crystal, case, functional, remark, harmonic wavenumber [cm-1], harmonic wavenumber (¹⁵N in place of ¹⁴N at the defect's N) [cm-1], harmonic wavenumber (¹⁸O in place of ¹⁶O at an O 1.39 Å from the defect's N) [cm-1]
alpha-alumina, "Ga-on-Al substitution paired with a N-on-O substitution, charge +4, C1 symmetry, local vibrational mode: the 2nd highest of 2, an asymmetric O-N-O stretch", DFT (r2SCAN), "its lab check passed, but had no case like this", 934, 920, 923